Calculated properties

Si, Na_i–Pt_Si center, charge 0, spin 1/2, about C1 symmetry, nucleus: Na with 9 Si at 2.51 to 2.83 Å and 1 Pt at 2.67 Å, part of the defect, 2.67 Å from the atom with the most spin by DD-PBE0 on HSE06 geometries (remark: the ground state is unsure) -> C_Q(²³Na) -0.94 MHz, integrated spin magnetization in the atom's Voronoi volume 0.008 electrons